Compound & Symmetry & System & Theory & Remark & Result \\
\hline
one N atom on free-standing monolayer h-BN with a four-atom hole (one B and its three neighbours) & - & - & RPBE-D3(0) on r2SCAN+rVV10 geometries & barely checked against measurements & atomic binding energy at the strongest binding site (free-atom reference, exothermic positive) 6.03 eV; formation energy at the deepest site with ½ N₂ as reference -1.00 eV; relative stability vs an adatom on the pristine sheet at the deepest site (negative = more stable) -5.61 eV \\
Cu & Fm-3m, #225 & pair of substitutional Mg and P atoms on the Cu sublattice, supercell, N_sites = 108 & PBEsol on rescaled r2SCAN geometries & the same calculation in r2SCAN missed its lab check on indium's pairs in Cu and Ag & binding energy of the lowest-energy configuration found (positive = attractive) 0.032 eV \\
RuAl & Pm-3m, #221 & substitutional Cu-Cu pair on Ru sites, CsCl-type structure, 108-site supercell, pair separation 5.19 Å, ideal site separation 5.17 Å, 1 shared host neighbour(s) & PBEsol on rescaled r2SCAN geometries & not checked against measurements & binding energy Eb (positive values indicate an attractive interaction) -0.006 eV \\
one Cl atom on a free-standing graphene sheet with a double-vacancy defect & - & - & RPBE-D3(0) on r2SCAN+rVV10 geometries & barely checked against measurements & atomic binding energy at the strongest binding site (free-atom reference, exothermic positive) 1.32 eV; formation energy at the deepest site with ½ Cl₂ as reference -0.02 eV; relative stability vs an adatom on the pristine sheet at the deepest site (negative = more stable) -0.33 eV \\
Ru & P6₃/mmc, #194 & defect pair of interstitial nitrogen and off-center chlorine substituting for ruthenium, supercell, N_sites = 96 & PBEsol on rescaled r2SCAN geometries & not checked against measurements; may include binding to the vacancy beside Cl; the interaction reaches far, so further shells and periodic images may matter & binding energy of the lowest-energy configuration found (positive = attractive) 1.040 eV \\
Mo & Im-3m & Ta-O pair (Ta on Mo's site and interstitial O), 108-site supercell, 3.76 Å apart, sharing no host neighbours, O beside 4 Mo & RPBE on rescaled r2SCAN geometries & not checked against measurements & binding energy Eb (positive values indicate an attractive interaction) 0.042 eV \\
NiAl & Pm-3m & Cu-O pair (Cu on Ni's site and O off-centre on a vacant Ni site), CsCl type structure, 108-site supercell & r²SCAN & not checked against measurements; may include binding to the vacancy beside O & binding energy of the lowest-energy configuration found (positive = attractive) 0.028 eV \\
one Se atom on free-standing monolayer 1H-WSe2 with two Se vacancies, one in each face and as close as they can be & - & - & RPBE-D3(0) on r2SCAN+rVV10 geometries & barely checked against measurements & atomic binding energy at the strongest binding site (free-atom reference, exothermic positive) 4.67 eV; relative stability vs an adatom on the pristine sheet at the deepest site (negative = more stable) -3.33 eV \\
isolated C atom on unsupported graphene containing an SW(55-77) defect & - & - & r2SCAN+rVV10 & barely checked against measurements & atomic binding energy at the strongest binding site (free-atom reference, exothermic positive) 6.29 eV \\
CuAl2 & I4/mcm & W-O pair (W on Al's site and interstitial O), θ phase structure, 96-site supercell, 3.90 Å apart, sharing no host neighbours, O beside 4 Al & r²SCAN & not checked against measurements; the interaction reaches far, so further shells and periodic images may matter & binding energy Eb (positive values indicate an attractive interaction) -0.110 eV \\
Ag & Fm-3m & In-Ni pair (In on Ag's site and Ni on Ag's site), 108-site supercell, 5.03 Å apart, on lattice sites 5.03 Å apart, sharing 2 host neighbours & r²SCAN & this method missed its lab check on indium's pairs in Cu and Ag; may not be converged with the k-mesh & binding energy Eb (positive values indicate an attractive interaction) -0.006 eV \\
one Cs atom on free-standing pristine monolayer GaSe & - & - & RPBE on r2SCAN+rVV10 geometries & the same calculation in r2SCAN+rVV10 missed its lab check & E_sheet + E_free atom − E_sheet+atom at the most stable site 0.92 eV \\